Computed values

rhombohedral GaAlS<sub>3</sub> (R32, No. 155) / HSE06 / computed largest gap near E<sub>F</sub>: 2.306 eV / computed E<sub>LUMO</sub> − E<sub>HOMO</sub>: 2.306 eV
1T-VS<sub>2</sub> / rVV10 / unit-cell parameter a: 3.245 Å / c-axis lattice parameter: 5.817 Å [experimental value: a = 3.221, c = 5.755 Å (octahedral coordination)]
tetragonal CsMgBi (P4/nmm, No. 129) / TM / electron band mass: 0.28 m_e
trigonal BaVRuO<sub>6</sub> (P312, No. 149) / PBEsol+DMFT (remark: not the ground state) / largest persistent d-electron local moment in the paramagnet: 2.242 Bohr magnetons / largest instantaneous d-shell moment m<sub>inst</sub>: 2.589 Bohr magnetons
tetragonal B<sub>3</sub>As<sub>2</sub>Sb (I-4m2, No. 119), Ge substituting for As, 1/10 substitution / r2SCAN / unit-cell parameter a: 3.493 Å / c-axis lattice parameter: 14.88 Å / average distance from the dopant site to its 4 nearest neighbors: 2.109 Å / ΔV<sub>atom</sub>/V<sub>atom</sub>: -0.044 %
hexagonal LuAuSi (P-6m2, No. 187), In substituting for Si, 1/8 substitution / PBEsol / electronic density of states near the Fermi level (within about 0.4 eV): 0.218 states/eV per atom
ThOI2 (R3m) / HSE12 / computed electronic band gap: 2.7 eV
L12 TiRh<sub>3</sub>, Zn substituting for Rh, 1/24 substitution / HISS / electronic density of states near the Fermi level (within about 0.4 eV): 0.492 states/eV per atom